At the rSCAN level, rhombohedral SnI₃ (R3̄) shows a calculated smallest direct gap of 2.155 eV.